First-principles data

mariinskite (beryllium chromite) by HSE06 hybrid DFT -> theoretical direct gap Eg^dir 4.66 eV, density 4.68 g/cc, decomposition energy (negative if stable) -21 meV per atom; vs experiment: density = 4420 kg/m³
AgHg2InSe4 [Cm, No. 8] by r²SCAN+rVV10 -> bulk modulus 45 GPa
CsTaW3Te2S6 [P-6m2] by HSE06 hybrid DFT -> theoretical band gap 1.61 eV
Cu2Ga2SF6 [Fd-3m, No. 227] by r2SCAN meta-GGA -> net magnetic moment μ 0.00 Bohr magnetons per atom
BiGaS3 [P-3m1, No. 164] by G0W0 from r²SCAN -> quasi-particle gap from single-shot GW 1.20 eV
ScTe [P42/mcm] by r²SCAN+rVV10 -> net magnetic moment μ 0.00 Bohr magnetons per atom
B-V2O5 [C2/c] by r²SCAN+U -> bulk modulus 135 GPa; vs experiment: V2O5 (Pmmn): bulk modulus = 50 GPa
BaMg5Ge3 [Pnma, No. 62] by r²SCANh -> cell volume per atom 22.7 Å^3/atom